Computed values

formula	symmetry	system	theory	remark	ΔEf [eV atom⁻¹]	experiment
CaCu2Pd2Zn2	Imm2	-	PBEsol	-	-0.36	-
HfTiN2	P-3m1	-	PBEsol	-	-1.92	-
Ni2Al2Se5	P-3m1	atomically thin sheet, 1 layer	r2SCAN+rVV10	not the ground state; doubtful	-0.59	-
Co5CuGa4	P4/mmm	-	r2SCAN+rVV10	doubtful: it includes the strain energy of another functional's geometry	-0.08	-
Rb3TaSe3Te	Cmc2_1	-	r2SCAN	-	-1.25	-
Nb3VGa2C2	P3m1	-	PBEsol	-	-0.59	-
SrCa3Au8Al4	Imm2	-	PBEsol	-	-0.65	-
Pd8AgZn2	C2/m	-	PET-OMAD-S (machine-learned potential)	-	-0.24	-
CaSn2Te3	P-3m1	-	r2SCAN+rVV10	-	-0.79	-
SrCaSb2O2Se3	Cm	-	r2SCAN	-	-1.68	-
Zr2PdGa	P4/mmm	-	r2SCAN-L	doubtful: it includes the strain energy of another functional's geometry	-0.55	-
NbCoSi	P4/nmm	-	r2SCAN	-	-0.66	-
α-Ga2O3	R-3c	-	HSE06	-	-1.93	Ga2O3 (monoclinic, C2/m): formation enthalpy -1089.1 kJ/mol (298 K)
CoNiCuAl2	P3m1	-	mBEEF	doubtful: it includes the strain energy of another functional's geometry	-0.31	-
GeSeO	P3_1	-	SevenNet-0 (machine-learned potential)	-	-0.83	-
Zr3As2	Pnma	-	r2SCAN+D3(BJ)-ATM	-	-1.24	-
BaCa	P4/nmm	-	PET-OMat-S (machine-learned potential)	doubtful: it relaxed to a cell whose proportions differ from the given one's by over 8%	0.03	-
Zr3CrO	Cmcm	-	LDA	doubtful: it includes the strain energy of another functional's geometry	-1.17	-
V12Mo2SiGe	Fm-3	-	PET-OMAD-S (machine-learned potential)	-	-0.19	-
Ga2TeS4	C2/m	-	rev-vdW-DF2	-	-0.55	-
Mg2Zn4InGa3O12	Pm	-	PBEsol	-	-1.81	-
Ta2WMoO11	R3m	-	rVV10	-	-2.59	-
SrRhZn	Pnma	-	PET-OMat-S (machine-learned potential)	-	-0.34	-
Pd3Au2Al	Cmmm	-	r2SCAN+SOC	doubtful: it includes the strain energy of another functional's geometry	-0.47	-